DFT results

the gas-phase dissociative electron attachment e⁻ + GeCl(OH) → GeCl⁻ + OH was studied in CCSD(T)//ωB97X-D3(BJ) (remark: not checked against measurements), where its thermodynamic energy threshold E_thr at 0 K equals 3.19 eV.